DFT results

Compound, Symmetry, System, Method, Remark, Result
β-gallium(III) oxide, -, "copper at the gallium position (4-fold site), 1 of 12 replaced", PBEsol, -, total magnetic moment per cell 2 μB; maximum spin magnetic moment on a single atom 0.817 μB
M-type LuTaO4, C2/c, "Al substituting for Ta, 1 in 4", OFR2, -, total magnetic moment per cell 2 μB; maximum spin magnetic moment on a single atom 0.550 μB
Ta2Mo2Se5Te3, "P3m1, trigonal", "neutral native tantalum interstitial, 36-atom supercell", HSE06, "doubtful: the cells may differ in a second way, such as a distortion that only some of them made, so their differences needn't come from the stated change", total magnetic moment per cell 0.029 μB; maximum spin magnetic moment on a single atom 0.014 μB
BaFeS2O8, "P-3, trigonal", "neutral oxygen monovacancy (3-fold site), 36-atom supercell", vdW-DF-cx, -, total magnetic moment per cell 12 μB; maximum spin magnetic moment on a single atom 3.605 μB
Ag2In2S3Te, "C2, monoclinic", "arsenic at the tellurium position, 20% As-doped", optB88-vdW, "doubtful: the moment doesn't fit the electron count, so bands are partly filled on this k-mesh", total magnetic moment per cell 0.753 μB; maximum spin magnetic moment on a single atom 0.182 μB
Sb3O4Cl, "P2/c, monoclinic", "neutral chlorine monovacancy, 32-atom supercell", SCAN, -, total magnetic moment per cell 1 μB
Ca2Cu4AlGe3, C222, "Mn substituting for Cu (site 3 of 3), 1 in 12", r2SCAN, doubtful, total magnetic moment per cell 3.827 μB
InGa6Sb7, "Cm, monoclinic", "neutral gallium monovacancy (site 4 of 6), 42-atom supercell", r²SCAN+D3(BJ), "doubtful: the moment doesn't fit the electron count, so bands are partly filled on this k-mesh", total magnetic moment per cell 0.800 μB; maximum spin magnetic moment on a single atom 0.142 μB
stannite copper zinc germanium sulfide, "I-42m, tetragonal", "chlorine at the sulfur position, 3.12% Cl-doped", r²SCAN+rVV10, -, total magnetic moment per cell 1 μB; maximum spin magnetic moment on a single atom 0.196 μB
HfSn3Se8, "P-1, triclinic", "phosphorus at the selenium position (site 1 of 4), 1 of 16 replaced", MS0, "doubtful: the moment doesn't fit the electron count, so bands are partly filled on this k-mesh", total magnetic moment per cell 0.777 μB; maximum spin magnetic moment on a single atom 0.216 μB
Co6Ni7Cu, "P3m1, trigonal", "silver at the nickel position (site 6 of 7), 14.3% Ag-doped", AM05, doubtful, total magnetic moment per cell 13.48 μB
M-type yttrium tantalate, -, "molybdenum at the tantalum position, 25% Mo-doped", TASK, -, total magnetic moment per cell 1 μB; maximum spin magnetic moment on a single atom 0.858 μB
rhombohedral germanium telluride, -, "titanium at the germanium position, 1 of 16 replaced", PBEsol, -, total magnetic moment per cell 1.97 μB; maximum spin magnetic moment on a single atom 1.312 μB
CdHg6Te7, "R3m, rhombohedral", "neutral native mercury interstitial, 42-atom supercell", PBEsol, doubtful, total magnetic moment per cell 0.162 μB; maximum spin magnetic moment on a single atom 0.032 μB
lutetium manganite, "Pnma, orthorhombic", "lead at the manganese position, 12.5% Pb-doped", PBEsol, -, total magnetic moment per cell 27 μB; maximum spin magnetic moment on a single atom 3.338 μB
NaH3N2C2O3, "P21/m, monoclinic", "arsenic at the oxygen position (site 1 of 3), 1 of 12 replaced", r2SCAN, -, total magnetic moment per cell 1 μB; maximum spin magnetic moment on a single atom 0.239 μB
CsTlBr2, R-3m, "neutral Tl interstitial, 28-atom cell", WC, -, total magnetic moment per cell 1 μB; maximum spin magnetic moment on a single atom 0.331 μB
Na3LiI4, "Cmmm, orthorhombic", "lead at the sodium position (site 2 of 2), 1 of 12 replaced", vdW-DF2, -, total magnetic moment per cell 0.999 μB; maximum spin magnetic moment on a single atom 0.302 μB
RbTlI2, "R-3m, rhombohedral", "cadmium at the thallium position, 1 of 7 replaced", mBEEF, -, total magnetic moment per cell 0.993 μB; maximum spin magnetic moment on a single atom 0.360 μB
Gd5Se2O10Br3, "C2/m, monoclinic", "antimony at the selenium position, 1 of 4 replaced", PBEsol, doubtful, total magnetic moment per cell 71 μB
scandium(III) sulfide, "R-3, rhombohedral", "neutral scandium monovacancy (site 3 of 3), 30-atom supercell", PBEsol+SOC, "doubtful: the moment doesn't fit the electron count, so bands are partly filled on this k-mesh", total magnetic moment per cell 1.266 μB; maximum spin magnetic moment on a single atom 0.140 μB; maximum absolute local orbital moment 0.002 μB
Hf2SSe3, "P3m1, trigonal", "neutral sulfur monovacancy, 24-atom supercell", rev-vdW-DF2, "doubtful: the moment doesn't fit the electron count, so bands are partly filled on this k-mesh", total magnetic moment per cell 1.624 μB; maximum spin magnetic moment on a single atom 0.228 μB
Rb4In2S5, P-1, "N substituting for S (site 3 of 5), 10% N", r²SCAN+rVV10, -, total magnetic moment per cell 1 μB; maximum spin magnetic moment on a single atom 0.776 μB
SrRuCoO6, "P312, trigonal", "neutral hydrogen in an interstitial position, 27-atom supercell", r2SCAN, -, total magnetic moment per cell 4 μB; maximum spin magnetic moment on a single atom 1.355 μB
Ba2SrCl6, "P-62m, hexagonal", "sulfur at the chlorine position (12-fold site), 8.33% S-doped", LDA, -, total magnetic moment per cell 1 μB; maximum spin magnetic moment on a single atom 0.401 μB
Ca9Sn3O2, "P-3m1, trigonal", "indium at the tin position (site 2 of 2), 1 of 6 replaced", mTASK, -, total magnetic moment per cell 1 μB; maximum spin magnetic moment on a single atom 0.082 μB
InGa6As7, "R3m, rhombohedral", "neutral gallium monovacancy (site 1 of 6), 42-atom supercell", r2SCAN, -, total magnetic moment per cell 1 μB; maximum spin magnetic moment on a single atom 0.213 μB
Ga3Al4As7, "Cm, monoclinic", "neutral aluminum monovacancy (site 1 of 4), 28-atom supercell", r²SCAN+D3(BJ)-ATM, "doubtful: the moment doesn't fit the electron count, so bands are partly filled on this k-mesh", total magnetic moment per cell 1.145 μB; maximum spin magnetic moment on a single atom 0.217 μB
MgGa2SnN4, "Pm, monoclinic", "neutral gallium monovacancy (site 2 of 2), 32-atom supercell", MS-PBEl, -, total magnetic moment per cell 3 μB; maximum spin magnetic moment on a single atom 0.569 μB
fergusonite lutetium niobate, -, "indium at the niobium position, 1 of 4 replaced", r2SCAN, -, total magnetic moment per cell 2 μB; maximum spin magnetic moment on a single atom 0.473 μB
Li2ThTl2S4, "C2/m, monoclinic", "neutral lithium antisite on the thorium site, 36-atom supercell", EV93, "doubtful: the moment doesn't fit the electron count, so bands are partly filled on this k-mesh", total magnetic moment per cell 0.785 μB; maximum spin magnetic moment on a single atom 0.081 μB
2H delafossite silver aluminate, -, "tungsten at the aluminum position, 1 of 8 replaced", r2SCAN, "doubtful: the moment doesn't fit the electron count, so bands are partly filled on this k-mesh", total magnetic moment per cell 2.562 μB; maximum spin magnetic moment on a single atom 1.329 μB